Task: estimate the r²SCAN result for monoclinic CaAl2Si2O8 in P21.
Answer: elastic constant (C44) 52.7 GPa, elastic constant (C55) 40.1 GPa, elastic constant (C66) 52.4 GPa, elastic constant (C15) -0.9 GPa, elastic constant (C25) 0.8 GPa and elastic constant (C35) 4.6 GPa

Task: estimate the r2SCAN+rVV10 and r2SCAN result for monoclinic Ga3AsTe2Se in Cm.
Answer: elastic constant (C44) 30.1 GPa, elastic constant (C55) 27.6 GPa, elastic constant (C66) 18.3 GPa, elastic constant (C15) -7.6 GPa, elastic constant (C25) 5.5 GPa and elastic constant (C35) -11.8 GPa

Q: What does r²SCAN give for Sr2ScGaS5 in Cmc21?
A: The elastic constant (C11) is 124 GPa, the elastic constant (C12) is 28.2 GPa, the elastic constant (C13) is 31.1 GPa, the elastic constant (C22) is 72.7 GPa, the elastic constant (C23) is 41.3 GPa and the elastic constant (C33) is 74.3 GPa.

Q: What does r²SCAN give for cubic Mg4B6O13 in I-43m?
A: The elastic constant (C11) is 301 GPa, the elastic constant (C12) is 125 GPa and the elastic constant (C44) is 96.2 GPa.

Task: estimate the r²SCAN result for HfZrO4 in P21.
Answer: elastic constant (C11) 403 GPa, elastic constant (C12) 130 GPa, elastic constant (C13) 143 GPa, elastic constant (C22) 396 GPa, elastic constant (C23) 108 GPa and elastic constant (C33) 374 GPa

Q: What does r²SCAN give for monoclinic Hf3O3N2 in Cm?
A: The elastic constant (C44) is 117 GPa, the elastic constant (C55) is 90.7 GPa, the elastic constant (C66) is 38.3 GPa, the elastic constant (C15) is 6.3 GPa, the elastic constant (C25) is 2.4 GPa and the elastic constant (C35) is 0.5 GPa.

Q: What does r2SCAN+rVV10 and r2SCAN give for tetragonal ZnInAlSe4 in I-4?
A: The elastic constant (C16) is -1.6 GPa.

Task: estimate the r²SCAN result for Ba4CaCu2O6(CO3) in Amm2 (remark: Its Cu is formally divalent, but has no moment here. Opposed spins weren't tried, and may lie lower and have a far wider gap, so this state and its values may be false).
Answer: elastic constant (C44) 36.5 GPa, elastic constant (C55) 29.7 GPa and elastic constant (C66) 14.1 GPa